zirconium boride (ZrB2) (space group No. 191), Pd impurity, chemical potentials bounded by the elemental phases or spontaneous vacancy formation, competing compounds not considered by r²SCAN (remark: this method missed its lab check; may not be converged with the cell's size; this route is in doubt) -> equilibrium activation energy Q for diffusion via Zr vacancies in the Zr-rich limit, measured from its lowest-energy site 12.20 eV, activation energy for Zr-vacancy-mediated diffusion at equilibrium under B-rich conditions, referenced to the most stable site 6.21 eV